First-principles data

Within PET-MAD-S 1.6 (machine-learned potential), In$_{2}$AlP$_{2}$As (P3m1, trigonal) is found to have a lowest zone-center optical phonon frequency (negative if imaginary) of 47.72 cm^-1.
Within r2SCAN meta-GGA, a sheet of In3Se2S (+0.5% biaxial strain in its plane) is found to have a mean NN distance of 2.605 angstrom, a thickness excluding van der Waals radii of 5.377 angstrom, a shortest In–neighbor distance in the first coordination shell of 2.543 angstrom and a largest In–ligand distance in the first coordination shell of 2.801 angstrom.